Computed values

Q: What does HSE06 hybrid DFT give for interstitial Mo in ZnTe (F-43m) (remark: a lower state may be missing; spin-orbit coupling matters here, and is left out; less sure for a partly filled d or f shell; a charge may not be stable; this method missed its lab check)?
A: The E(2+/3+) - E_VBM is 0.11 eV and the E_CBM - E(2+/3+) is 2.22 eV.

Q: What does HSE06 hybrid DFT give for O_i defect in amorphous In-Ga oxide, cation ratio In:Ga = 1:1 (at a site where it rests at charge 0 as a peroxide ion, with O bonded to Ga at 1.91 Å, In at 2.34 Å, and O bonded to In at 2.13 Å, In at 2.28 Å) (remark: a learned potential made the glass; not checked against measurements, and a related check on crystals missed; one site in one model; includes a lasting rearrangement of the glass)?
A: The E(2−/0) - E_VBM is 1.60 eV.

Task: estimate the HSE06 hybrid DFT result for boron in an interstitial position (Bᵢ) in 4H-CSi (No. 186) (in its lowest form at each charge) (remark: not checked against measurements).
Answer: E(2+/3+) - E_VBM 1.01 eV, pressure derivative of the (+3/+2) level position above the valence-band maximum 7 meV/GPa and pressure coefficient of the energy separation from the (+3/+2) level up to the CBM -5 meV/GPa

Q: What does r2SCAN+rVV10+SOC give for an adjacent V_W–H_ad pair in a free-standing 2H-WSe₂ monolayer (remark: such values missed their lab check)?
A: The E(2−/1−) - E_VBM is 1.64 eV, the E_CBM - E(2−/1−) is -0.23 eV and the defect level ε(-1/-2) with respect to the vacuum level is -3.45 eV.

Q: What does r2SCAN with HSE06 band edges + a polaron self-interaction correction give for a substitutional hafnium impurity at the niobium site (Hf_Nb) in ferroelectric LiNbO₃ (No. 161) (remark: spin-orbit coupling matters here, and is left out; less sure for a partly filled d or f shell; the host's gap is unsure; this method missed its lab check)?
A: The E(0/3+) - E_VBM is 1.06 eV, the E_CBM - E(0/3+) is 3.97 eV, the E(1−/0) - E_VBM is 1.08 eV and the E_CBM - E(1−/0) is 3.95 eV.

Task: estimate the r2SCAN meta-GGA result for a substitutional lutetium impurity at the hafnium site (Lu_Hf) in orthorhombic HfO₂ (hafnium oxide) (No. 29) (net spin 2 μB at charge +1 and 1 μB at charge 0) (remark: the same atoms are lower as another defect; one charge would lose its carrier to a band; the host itself traps this carrier about as well; this method missed its lab check).
Answer: E(0/1+) - E_VBM -0.07 eV and E_CBM - E(0/1+) 5.01 eV

Task: estimate the G0W0 from r2SCAN + r2SCAN relaxation energies result for W on Al's site in YAG (Y3Al5O12) (Ia-3d) (on the 16a site with 6 O neighbours at a mean 1.92 Å) (remark: spin-orbit coupling matters here, and is left out; less sure for a partly filled d or f shell; an unsure finite-size correction; the host's gap may be too narrow; not converged with the cell's size; not checked against measurements).
Answer: E(2+/3+) - E_VBM 2.87 eV

Q: What does HSE06 hybrid DFT give for silicon in an interstitial position (Siᵢ) in CuAu-I Ga₀.₅Al₀.₅As (an ordered alloy) (remark: a charge may not be stable; a lower state may be missing; the guest may have taken a host atom's site; this method missed its lab check)?
A: The E(2+/4+) - E_VBM is 0.20 eV and the E_CBM - E(2+/4+) is 1.65 eV.

Q: What does HSE06 hybrid DFT give for a substitutional germanium impurity at the tungsten site (Ge_W) in 2H-S₂W?
A: The E(1−/0) - E_VBM is 0.27 eV, the E_CBM - E(1−/0) is 1.32 eV, the E(2−/1−) - E_VBM is 0.91 eV and the E_CBM - E(2−/1−) is 0.68 eV.

Q: What does dielectric-dependent range-separated hybrid r2SCAN give for free-standing 2H-MoTe₂ monolayer with Mn at the Mo site (remark: such values missed their lab check)?
A: The E(0/1+) - E_VBM is 0.64 eV, the E_CBM - E(0/1+) is 1.26 eV, the defect level ε(+1/0) with respect to the vacuum level is -4.76 eV, the E(1−/0) - E_VBM is 1.19 eV, the E_CBM - E(1−/0) is 0.71 eV and the defect level ε(0/-1) with respect to the vacuum level is -4.21 eV.

Q: What does dielectric-dependent range-separated hybrid r2SCAN give for a vacancy of B beside a vacancy of N in free-standing monolayer h-BN (remark: an unsure charge correction; such values missed their lab check)?
A: The E(2−/1−) - E_VBM is 7.62 eV and the defect level ε(-1/-2) with respect to the vacuum level is -0.23 eV.

Task: estimate the r2SCAN meta-GGA result for S on O's site in bixbyite In2O3 (Ia-3) (in its lowest form at each charge) (remark: not checked against measurements).
Answer: E(0/2+) - E_VBM 0.77 eV, pressure derivative of the (+2/0) level position above the valence-band maximum -5 meV/GPa and pressure coefficient of the energy separation from the (+2/0) level up to the CBM 39 meV/GPa

Q: What does HSE06 hybrid DFT give for O_i defect in amorphous In-Zn oxide, cation ratio In:Zn = 2:1 (at a site where it rests at charge 0 as a peroxide ion, with O bonded to In at 2.07 Å, In at 2.37 Å, and O bonded to Zn at 2.02 Å, In at 2.26 Å, In at 2.28 Å) (remark: a learned potential made the glass; not checked against measurements, and a related check on crystals missed; one site in one model; includes a lasting rearrangement of the glass)?
A: The E(2−/0) - E_VBM is 1.07 eV.

Q: What does r2SCAN with HSE06 band edges give for H on P's site in zinc-blende BP (F-43m) (remark: a charge may not be stable)?
A: The E(1+/2+) - E_VBM is 0.02 eV and the E_CBM - E(1+/2+) is 1.94 eV.

Task: estimate the DD-PBE0 on r2SCAN geometries result for one La interstitial in carbon-doped oxide (SiCOH) with one in four bridges being CH₂ (mean over cells' lowest sites) (remark: not checked against measurements; the glass is a bond-switching model).
Answer: E(2+/3+) - E_VBM 3.45 eV, E(1+/2+) - E_VBM 3.74 eV and E(0/1+) - E_VBM 6.49 eV

Q: What does r2SCAN with HSE06 band edges + a polaron self-interaction correction give for Ba on Mg's site in MgO (Fm-3m) (remark: the host's gap may be too narrow)?
A: The E(0/1+) - E_VBM is 1.25 eV and the E_CBM - E(0/1+) is 5.29 eV.

Task: estimate the HSE06 hybrid DFT result for interstitial F in 3R-MoS2 (R3m) (remark: a lower state may be missing; this method missed its lab check).
Answer: E(1−/1+) - E_VBM 0.35 eV and E_CBM - E(1−/1+) 0.98 eV

Task: estimate the DD-RSH-CAM result for silicon in an interstitial position (Siᵢ) in rutile F₂Mg (remark: a lower state may be missing; a charge may not be stable; the host's gap may be too wide; this method missed its lab check).
Answer: E(1+/2+) - E_VBM 10.15 eV, E_CBM - E(1+/2+) 4.06 eV, E(0/1+) - E_VBM 10.34 eV and E_CBM - E(0/1+) 3.87 eV

Task: estimate the G0W0 from r2SCAN + r2SCAN relaxation energies result for arsenic in an interstitial position (Asᵢ) in monoclinic B₄C (No. 8) (remark: a lower state may be missing; a charge may not be stable; the host's gap may be too narrow; the guest may have taken a host atom's site; not converged with the cell's size; not checked against measurements).
Answer: E(1+/2+) - E_VBM 0.26 eV

Q: What does HSE06 on r2SCAN geometries give for an extra Al atom in amorphous Na2Si2O5 (mean over cells' lowest sites) (remark: not checked against measurements; a learned potential made the glass; charge or spin leaves the guest in some cells; an electronic state is unsure)?
A: The E(0/1+) - E_VBM is 4.66 eV.

Task: estimate the DD-RSH-CAM result for a substitutional platinum impurity at the titanium site (Pt_Ti) in rutile (O₂Ti) (remark: spin-orbit coupling matters here, and is left out; less sure for a partly filled d or f shell; a charge may not be stable).
Answer: E(1+/2+) - E_VBM 0.90 eV, E_CBM - E(1+/2+) 3.18 eV, E(0/1+) - E_VBM 1.04 eV and E_CBM - E(0/1+) 3.03 eV

Q: What does HSE06 hybrid DFT give for O substituting for S in freestanding pentagonal-structured monolayer PdS₂ (remark: such values missed their lab check)?
A: The E(0/1+) - E_VBM is -0.18 eV, the E_CBM - E(0/1+) is 2.36 eV, the defect level ε(+1/0) with respect to the vacuum level is -6.38 eV, the E(1−/0) - E_VBM is 2.44 eV, the E_CBM - E(1−/0) is -0.25 eV and the defect level ε(0/-1) with respect to the vacuum level is -3.76 eV.

Q: What does r2SCAN with HSE06 band edges give for Co on Ti's site in tetragonal BaTiO3 (P4mm) (remark: the perfect host is probably unstable at 0 K; less sure for a partly filled d or f shell; a charge may not be stable; the carriers may be the host's own; the host's gap is unsure; this method missed its lab check)?
A: The E(2+/3+) - E_VBM is 0.27 eV and the E_CBM - E(2+/3+) is 3.04 eV.

Task: estimate the HSE06 hybrid DFT result for a substitutional oxygen impurity at the nitrogen site adjacent to a substitutional hafnium impurity at the aluminum site (O_N–Hf_Al) in wurtzite AlN (in its lowest form at each charge) (remark: not checked against measurements).
Answer: E(0/1+) - E_VBM 4.19 eV, pressure derivative of the (+1/0) level position above the valence-band maximum 22 meV/GPa and pressure coefficient of the energy separation from the (+1/0) level up to the CBM 21 meV/GPa

Task: estimate the r2SCAN+rVV10 result for an in-plane V_S–V_S divacancy in free-standing monolayer 1T-SnS₂ (remark: the same atoms are lower as another defect; such values missed their lab check).
Answer: E(0/1+) - E_VBM 1.22 eV, E_CBM - E(0/1+) 0.73 eV, defect level ε(+1/0) with respect to the vacuum level -5.89 eV, E(1−/0) - E_VBM 2.11 eV, E_CBM - E(1−/0) -0.16 eV and defect level ε(0/-1) with respect to the vacuum level -5.00 eV

Task: estimate the r2SCAN+rVV10+SOC result for an extra Se atom on the surface of free-standing puckered monolayer SnSe (remark: one charge is never the lowest in HSE06 (negative U); such values missed their lab check).
Answer: E(1−/0) - E_VBM 0.93 eV, E_CBM - E(1−/0) 0.37 eV, defect level ε(0/-1) with respect to the vacuum level -3.72 eV, E(2−/1−) - E_VBM 0.94 eV, E_CBM - E(2−/1−) 0.36 eV and defect level ε(-1/-2) with respect to the vacuum level -3.71 eV

Q: What does HSE06 hybrid DFT give for a substitutional chromium impurity at the gallium site (Cr_Ga) in monoclinic Ga₂O₃ (on the Ga site with 4 O neighbours at a mean 1.84 Å, net spin 1 μB at charge +2 and 2 μB at charge +1, in a metastable form at charge +1)?
A: The E(1+/2+) - E_VBM is 1.06 eV and the E_CBM - E(1+/2+) is 3.15 eV.

Q: What does G0W0 from r2SCAN + r2SCAN relaxation energies give for molybdenum in an interstitial position (Moᵢ) in B-O₅Ta₂ (remark: a lower state may be missing; less sure for a partly filled d or f shell; an unsure finite-size correction; the host's gap is unsure; not converged with the cell's size; not checked against measurements)?
A: The E(5+/6+) - E_VBM is 1.79 eV.

Q: What does HSE06 hybrid DFT give for substitutional Mn on the Zr site in freestanding 1T-ZrS₂ monolayer (remark: the defect holds the carrier little better than the perfect sheet does; such values missed their lab check)?
A: The E(0/2+) - E_VBM is 0.13 eV, the E_CBM - E(0/2+) is 1.92 eV and the defect level ε(+2/0) with respect to the vacuum level is -6.98 eV.

Task: estimate the rev-vdW-DF2 result for free-standing 2H-MoSe₂ monolayer with Ni at the Se site (remark: such values missed their lab check).
Answer: E(1−/0) - E_VBM 1.45 eV, E_CBM - E(1−/0) 0.04 eV, defect level ε(0/-1) with respect to the vacuum level -4.08 eV, E(2−/1−) - E_VBM 2.28 eV, E_CBM - E(2−/1−) -0.79 eV and defect level ε(-1/-2) with respect to the vacuum level -3.25 eV

Task: estimate the HSE06 hybrid DFT result for a substitutional antimony impurity at the lanthanum site (Sb_La) in hexagonal La₂O₃ (No. 164) (in its lowest form at each charge) (remark: not checked against measurements).
Answer: E(2−/0) - E_VBM 4.04 eV, pressure derivative of the (0/-2) level position above the valence-band maximum 64 meV/GPa and pressure coefficient of the energy separation from the (0/-2) level up to the CBM -59 meV/GPa

Task: estimate the HSE06 hybrid DFT result for calcium in an interstitial position (Caᵢ) in Si-I (net spin 0 μB at charge +2 and 1 μB at charge +1).
Answer: E(1+/2+) - E_VBM 0.89 eV and E_CBM - E(1+/2+) 0.25 eV